DFT results

CuCrSe2 (R3m) | vdW-DF2 (remark: doubtful: the gap is so narrow that the bands may be crossed or inverted) | calculated E_gap: 0.10 eV